Calculated properties

hybrid DFT (HSE06) gives a Si dangling bond (backed by one Ge, one O and one Si) with Sb in place of the Si near the interface of HfO2/SiO2 on Si0.5Ge0.5(001) strained to Si (0.6 Å into the Si0.5Ge0.5 from interface 1, the upper (001) face of Si0.5Ge0.5 against SiO2) (remark: one site in one model; one charge is only metastable; this method missed its lab check) a defect transition level (0/-1) above E_V of Si0.5Ge0.5 of 1.08 eV, a defect transition level (0/-2) above E_V of Si0.5Ge0.5 of 1.01 eV and a defect transition level (-1/-2) above E_V of Si0.5Ge0.5 of 0.93 eV. RPBE gives Cl diffusion along the coincidence interface of Cu(111) with Al-terminated wurtzite AlN(0001) (periodic interface cell with 13:9 surface cells, 13.9° between the lattices, AlN strain -2.2% × -2.2%) (remark: the same calculation in r2SCAN missed its lab check; an idealized interface; may depend on the cell's width) a migration barrier of the Cl_Cu–V_Cu complex in the [-101] direction of 1.17 eV and a migration barrier of the Cl_Cu–V_Cu complex in the [1-21] direction of 1.17 eV. DFT (r2SCAN) gives the Be_{Ga}–V_{N} pair in wurtzite GaN (charge +2, Cs symmetry, local vibrational mode: the 4th highest of 5, in a phonon gap) a kinetic energy distribution (KED) fraction for the more strongly contributing of 2 N atoms located 1.69 Å from the defect Be of 0.27, a mode kinetic energy fraction on N at 1.69 Å from the defect Be atom (lower value of 2 such neighbors) of 0.26, a mode kinetic energy fraction on the defect Be of 0.20 and a modal KE fraction (N neighbour, 1.71 Å from defect Be) of 0.03. HSE06+D3(BJ)//r2SCAN+rVV10 gives a single Nb adatom on α-cristobalite SiO2(101) with 4.9 F per nm² (unreacted with the surface) (remark: the same calculation in r2SCAN+rVV10 missed its lab check; rests on an intact structure that is metastable against reacting with the surface) a −E_ads, relative to the free atom (positive for stable adsorption) of 0.45 eV. r2SCAN on HSE06 geometries predicts that Ti on Si's site next to interstitial O in 4H-SiC [P63mc] (4H polytype, charge -1, spin 1/2, on the quasi-cubic site of Si, about Cs symmetry, nucleus: C with 4 Si at 1.86 to 1.92 Å, 4.7 Å from the atom with the most spin) (remark: this charge is never the stable one; sensitive to the k-mesh) has a spin density integrated over the atom's Voronoi cell of 0.012 electrons. DFT (r2SCAN) predicts that Zn at the fcc Cu Σ19(331)[1-10] symmetric tilt grain boundary (Cu-site substitution at the site of greatest compression, GB area per solute 1.11 nm²) (remark: this method missed its lab check) has a segregation energy ΔE_seg from a bulk Cu substitutional site (negative if bound) of 0.07 eV. r2SCAN+rVV10 on r2SCAN geometries predicts that a single interstitial Pt atom in a-Si3N4 (total charge +1, E_F halfway between the band edges, sample mean over cells with the metal at each cell's lowest-energy site) (remark: not checked against measurements; a learned potential made the glass; the guest binds to a flaw of the glass in some cells) has a solution energy referenced to bulk Pt of 2.48 eV and a solution energy (atomic Pt reference) of -3.63 eV. LAK on r2SCAN geometries predicts that an O atom (bonded to 4 In and 1 Zn at 2.08 to 2.43 Å) in amorphous InZnO_x (In/Zn = 2/1) (non-defective cell, melt-quench realization 4) (remark: such values missed their lab check; a learned potential made the glass; the sign means little, as η is near 1) has a ¹⁷O quadrupole coupling C_Q (eQV_zz/h) of 1.71 MHz. r2SCAN with semicore states gives an O atom (bonded to 3 In at 2.10 to 2.16 Å) in amorphous InGaO_x (In/Ga = 1/2) (non-defective cell, melt-quench realization 5) (remark: such values missed their lab check; a learned potential made the glass) a ¹⁷O quadrupole coupling C_Q (eQV_zz/h) of 5.24 MHz. r2SCAN molecular dynamics predicts that the recoil ejection of O from the surface of (111)-oriented aluminum with 7.3 × 10¹⁴ oxygen atoms/cm² added to its bare surface (0.83 nm² slab at 0 K, outermost O with 3 bonds to substrate Al, launched at 10.56 eV along the outward normal, single run) has an O restoring force (t = 57.34 fs) of 0.56 eV/Å, an O restoring force (t = 72.28 fs) of 0.38 eV/Å and an O restoring force (t = 88.89 fs) of 0.23 eV/Å. TASK gives Zr on Si's site near the interface of Hf0.5Zr0.5O2/SiO2 on Si(001) (depth 0.6 Å into a-Hf0.5Zr0.5O2 from the second SiO2–Hf0.5Zr0.5O2 interface (interface 3), bonded to 4 O) (remark: one site in one model; shallow levels aren't counted) a stable charge state throughout the Si band gap of 0.00 e. DFT (PBEsol) gives the P21/c monoclinic phase of HfO2 with Y dopants at 6.25% of cation sites and charge-neutralizing O vacancies at 1.56% of sites (polar-phase (001) in-plane lattice, ε_∥ = +1%, this phase in its lowest-energy epitaxial orientation, single quasirandom Hf30Y2O63 supercell) (remark: not checked against measurements) a ΔE relative to the polar Pca2_1 film of -47.6 meV per formula unit.